Calculated properties

Within DFT (PBEsol), amorphous Al5Mo (melt-quenched) (remark: a learned potential made the glass) is found to have a typical nearest-neighbour Mo–Mo separation of 3.23 Å, a representative nearest-Al distance for Mo atoms of 2.58 Å and a typical nearest-neighbour Al–Al separation of 2.63 Å.
Randomly placed Mo atoms on Si sites in MoSi2 (I4/mmm, #139) (Si-site fraction 18%, overall site fraction 12.2/100) was studied in DFT (PBEsol) (remark: a cell changed shape, which a film might not allow), where its typical Mo–Mo nearest-neighbor distance equals 2.66 Å, its typical d_NN(Mo→Si) equals 2.55 Å and its typical Si–Si nearest-neighbor distance equals 2.61 Å.